First-principles data

Task: estimate the rigid-ion Morse (force field) result for CaZnZr2O6 in P4/mmm.
Answer: GH 95.39 GPa, Hill Young's modulus EH 243.9 GPa, c11 428.9 GPa, c12 60.71 GPa, c13 60.47 GPa and c33 428.7 GPa

Task: estimate the MACE-MPA-0 (machine-learned potential) result for Ca₃AlN₃ in P4/mmm, no. 123.
Answer: bulk modulus K 74 GPa

Task: estimate the DFT (PBEsol) result for Li₂FeO₃ in Cmc2₁, no. 36 (ε_biax = -1% in the (100) plane).
Answer: theoretical band gap 0.2 eV

Q: What does PBEsol+D3 give for CaCd₂As₂ in P3̄m1, no. 164 (ε_biax = -0.5% in the (0001) plane)?
A: The me* is 0.05 m₀.

Q: What does PBE+D3(BJ) give for ordered In₀.₂₅Ga₀.₇₅Se₀.₂₅S₀.₇₅ in P3m1, no. 156 (-1% uniaxial deformation along [0001])?
A: The lowest q = 0 optical phonon frequency ν_opt (minus sign if imaginary) is 22.82 1/cm.

Q: What does HSE06 hybrid DFT give for ordered Ba₃Ge₀.₅Sn₀.₅O in P4/mmm, no. 123 (in the unit cell of Ba₆PbSnO₂)?
A: The theoretical band gap is 0.0 eV.

Q: What does DFT (PBEsol) give for TaBi₂VO₁₀ in Amm2, no. 38 (in the unit cell of TaNb₂VO₁₀)?
A: The mean nearest-neighbour distance is 1.875 Å and the avg. NN distance at the Bi site (5 neighbors) is 2.038 Å.

Q: What does PBE+U give for ordered Na₀.₅Li₀.₅NiO₂ in Imma, no. 74?
A: The cell length a is 5.887 Å, the b lattice parameter is 6.073 Å and the unit-cell parameter c is 8.383 Å.